Calculated properties

AlSrSiN₃ [#4] by r2SCAN meta-GGA (remark: signs depend on the cell's orientation) -> Pockels coefficient r22 1.57 pm/V, Pockels coefficient r61 -0.43 pm/V, Pockels coefficient r41 0.26 pm/V, Pockels coefficient r63 0.25 pm/V, Pockels coefficient r52 0.21 pm/V, Pockels coefficient r32 0.18 pm/V
Sr6GaN5 [P63/mcm], N 1s core level by HSE06 hybrid DFT -> E_B referred to the valence-band maximum (VBM) 393.65 eV